Calculated properties

1. Sc4IrCu2Zn (space group R-3m), (10-10) surface, 4.0 Å film: r2SCAN+D3(BJ)-ATM surface formation energy 1.77 J/m^2
2. Hg3ZnTe4 (space group R3m), (11-20) surface, 9.1 Å film: DFT-HSE06 (remark: doubtful: it includes the strain energy of another functional's geometry) surface formation energy 0.14 J/m^2
3. face-centered cubic Ag (311) surface, slab thickness = 4.9 Å: PET-MAD-S 1.6 (machine-learned potential) surface formation energy 1.09 J/m^2; vs observed: Ag (Fm-3m): mean surface energy = 1.14 J/m² (crystal-vapour)
4. fcc NpH2 (111) surface, slab thickness = 11.8 Å: rVV10 (remark: not the ground state; doubtful: it includes the strain energy of another functional's geometry) surface formation energy 1.15 J/m^2
5. tetragonal NbPd2 (100) surface (space group I4/mmm), slab thickness = 6.7 Å: mBEEF (remark: doubtful: it includes the strain energy of another functional's geometry) surface formation energy 2.35 J/m^2
6. tetragonal Mg3Au2Zn (110) surface (space group P4/mmm), slab thickness = 11.7 Å: r2SCAN+SOC (remark: doubtful: it includes the strain energy of another functional's geometry) surface formation energy 0.87 J/m^2
7. tetragonal Fe7Si (100) surface (space group I4/mmm), slab thickness = 3.9 Å: PET-OMat-S (machine-learned potential) surface formation energy 2.35 J/m^2
8. monoclinic Ti8ZnSb2 (001) surface (space group C2/m), slab thickness = 19.1 Å: HISS (remark: doubtful: it includes the strain energy of another functional's geometry) surface formation energy 1.66 J/m^2
9. cubic Mn4GeS8 (001) surface (space group F-43m), slab thickness = 9.3 Å: SevenNet-0 (machine-learned potential) surface formation energy 0.15 J/m^2
10. orthorhombic CaCuIn2 (010) surface (space group Cmcm), slab thickness = 10.6 Å: vdW-DF3-opt1 (remark: doubtful: it includes the strain energy of another functional's geometry) surface formation energy 0.77 J/m^2
11. ScNi2Ga (space group Fm-3m), (110) surface, 4.2 Å film: DFT-PBEsol surface formation energy 1.43 J/m^2
12. orthorhombic NbMoSi (001) surface (space group Pnma), slab thickness = 4.0 Å: DFT-PBEsol surface formation energy 2.69 J/m^2
13. BaRhBiO6 (space group P312), (11-20) surface, 5.4 Å film: DFT (LDA) (remark: doubtful: it includes the strain energy of another functional's geometry) surface formation energy 0.83 J/m^2
14. rhombohedral RbScTe2 (11-20) surface (space group R-3m), slab thickness = 4.3 Å: DFT (LDA) (remark: doubtful: it includes the strain energy of another functional's geometry) surface formation energy 0.35 J/m^2
15. HfTi2C2N (space group P3m1), (11-20) surface, 7.8 Å film: DFT-HSE06 (remark: doubtful: it includes the strain energy of another functional's geometry) surface formation energy 3.58 J/m^2
16. tetragonal BaLa2Zn3 (110) surface (space group P4/mmm), slab thickness = 10.7 Å: optPBE-vdW (remark: doubtful: it includes the strain energy of another functional's geometry) surface formation energy 0.72 J/m^2